According to MS2, BPdPt (space group Pmn2_1) (SL with (m, n) = (1, 1)) has a DOS within ~0.4 eV of EF of 0.268 states/eV per atom.